Computed values

| Compound | Space group | Theory | Result |
|---|---|---|---|
| C14H18Cl2N2PdS2 | P2_1/c | r2SCAN+rVV10 | field gradient Vzz (N) -3.26 ×10²¹ V/m²; field gradient's asymmetry (N) 0.90; quadrupole coupling size (N) 1.61 MHz; highest NQR line (N) 1.57 MHz; field gradient Vzz (S) -23.6 ×10²¹ V/m²; field gradient's asymmetry (S) 0.76 |
| Cs3PtO4 | I4/mmm | r2SCAN meta-GGA | Neel temperature 37 K; mean field temperature 48 K; Curie Weiss temperature -51 K; magnon bandwidth 8.4 meV; fastest magnon speed 4.9 km/s |